Calculated properties

MACE-MPA-0 (machine-learned potential) gives hexagonal Mo2NiRu3 (space group P-6m2, hexagonal) an elastic stiffness c44 of 72.94 GPa, a Poisson's ratio from the Hill-averaged bulk and shear moduli of 0.345, a v_L (polycrystal) of 5.871 km s⁻¹, a polycrystalline shear wave velocity of 2.853 km s⁻¹ and a θ_D from the mean sound velocity of 395.2 K.
SevenNet-l3i5 (machine-learned potential) gives tetragonal Fe3Ti2Zr (space group P4/mmm, tetragonal) an elastic stiffness c44 of 32.57 GPa, a Poisson's ratio from the Hill-averaged bulk and shear moduli of 0.371, a v_L (polycrystal) of 5.639 km s⁻¹, a polycrystalline shear wave velocity of 2.554 km s⁻¹ and a θ_D from the mean sound velocity of 356.5 K.
PET-MAD-S 1.6+D3(BJ) (machine-learned potential) predicts that Zr3S5Te (space group P31m) has an elastic stiffness c44 of 5.22 GPa and a Poisson's ratio from the Hill-averaged bulk and shear moduli of 0.237.
EAM (force field) predicts that Co5Pt2Pd (space group R3m) has an elastic stiffness c44 of 55.38 GPa and a Poisson's ratio from the Hill-averaged bulk and shear moduli of 0.358.
SevenNet-0+D3(BJ) (machine-learned potential) predicts that rhombohedral sodium hexachloropalladate(IV) (space group R-3, rhombohedral) has an elastic stiffness c44 of 3.86 GPa and a Poisson's ratio from the Hill-averaged bulk and shear moduli of 0.355.
PET-OMat-S (machine-learned potential) predicts that hexagonal In3IrLa3Sn2 (space group P-62m, hexagonal) has an elastic stiffness c44 of 45.45 GPa and a Poisson's ratio from the Hill-averaged bulk and shear moduli of 0.265.
PBEsol predicts that trigonal CaO6Ru2 (space group P-31m, trigonal) has an elastic stiffness c44 of 41.58 GPa, a Poisson's ratio from the Hill-averaged bulk and shear moduli of 0.317, a v_L (polycrystal) of 5.660 km s⁻¹, a polycrystalline shear wave velocity of 2.928 km s⁻¹ and a θ_D from the mean sound velocity of 421.9 K.
r²SCAN predicts that tetragonal CaSe2Sn (space group P4/mmm, tetragonal) has an elastic stiffness c44 of 18.44 GPa, a Poisson's ratio from the Hill-averaged bulk and shear moduli of 0.259, a v_L (polycrystal) of 4.369 km s⁻¹, a polycrystalline shear wave velocity of 2.493 km s⁻¹ and a θ_D from the mean sound velocity of 275.4 K.
MACE-MPA-0 (machine-learned potential) predicts that Zr3TaC2 (space group P-3m1) has an elastic stiffness c44 of 18.29 GPa, a highest phonon frequency at q = 0 for the cell used in the calculation of 547.5 cm-1, a Ta2C–Zr2C mixing energy (P-3m1 endmembers as reference) of 27.09 meV atom⁻¹ and a Poisson's ratio from the Hill-averaged bulk and shear moduli of 0.340.
MACE-MPA-0 (machine-learned potential) predicts that hexagonal Co2Ge2Ni (space group P-6m2, hexagonal) (remark: not the ground state) has an elastic stiffness c44 of 61.40 GPa, a Poisson's ratio from the Hill-averaged bulk and shear moduli of 0.335, a v_L (polycrystal) of 5.607 km s⁻¹, a polycrystalline shear wave velocity of 2.790 km s⁻¹ and a θ_D from the mean sound velocity of 396.7 K.
PET-OMat-S (machine-learned potential) gives tetragonal BaCuGa3 (space group I4mm, tetragonal) an elastic stiffness c44 of 36.21 GPa, a Poisson's ratio from the Hill-averaged bulk and shear moduli of 0.268, a v_L (polycrystal) of 3.741 km s⁻¹, a polycrystalline shear wave velocity of 2.106 km s⁻¹ and a θ_D from the mean sound velocity of 249.1 K.
EAM (force field) gives tetragonal Au4Cu5Pt (space group P4/mmm, tetragonal) an elastic stiffness c44 of 62.42 GPa, a Poisson's ratio from the Hill-averaged bulk and shear moduli of 0.368, a v_L (polycrystal) of 3.542 km s⁻¹, a polycrystalline shear wave velocity of 1.620 km s⁻¹ and a θ_D from the mean sound velocity of 225.0 K.